Simulation summary

TASK predicts that an N dangling bond (back-bonded to two Si) near the SiO<sub>2</sub>/Si<sub>3</sub>N<sub>4</sub> interface (6.6 Å into the a-Si<sub>3</sub>N<sub>4</sub> from interface 2) (remark: one site in one model; shallow levels aren't counted) has a thermodynamically stable charge state with E<sub>F</sub> at the valence band maximum of amorphous Si<sub>3</sub>N<sub>4</sub> of 1 e and a defect charge state with the Fermi level at the conduction band edge of amorphous Si<sub>3</sub>N<sub>4</sub> of -1 e.